When N5PmSm4 (I4) is calculated with r2SCAN shifted to the HSE06 gap, the refractive index at 589 nm (across c) is 2.75 and the refractive index at 589 nm (along c) is 2.79.